Compound & Symmetry & System & Method & Bulk modulus [GPa] \\
\hline
CdCa$_{2}$O$_{3}$ & P$\bar{3}$m1 & using the Ca$_{2}$MgO$_{3}$ cell parameters & r2SCAN & 194 \\
Ir$_{3}$PtZr$_{2}$Si$_{4}$ & P$\bar{4}$m2 & - & PET-OMat-S (machine-learned potential) & 200 \\
RhSbS & Pmn2$_{1}$ & - & r2SCAN & 127 \\
FeNiCo16 & C2/m & - & EAM (force field) & 174 \\
YTi2N3 & I4/mmm & - & PET-OMAD-S (machine-learned potential) & 211 \\
SrScPt2Ga2 & P-3m1 & - & SevenNet-l3i5 (machine-learned potential) & 83 \\
Mg6LaSc & P4/mmm & - & PET-OMAD-S (machine-learned potential) & 37 \\
CuMnTi$_{4}$ & P4/mmm & - & PET-OMat-S (machine-learned potential) & 127 \\